Calculated properties

Calculations on the Ga_As-Si_As complex in GaAs (gallium(III) arsenide) (charge 0, spin 1/2, about C1 symmetry, nucleus: As with 4 Ga at 2.46 to 2.48 Å, 3.82 Å from the atom with the most spin) with PBEsol on HSE06 geometries (remark: sensitive to the k-mesh; the isotropic part lacks core polarization; in a test radical the isotropic part was over 25% off the all-electron value) yield a ⁷⁵As isotropic hfcc of 21.8 MHz and an axial component T of the As-75 hyperfine tensor (A∥ = a_iso + 2T) of 12.2 MHz.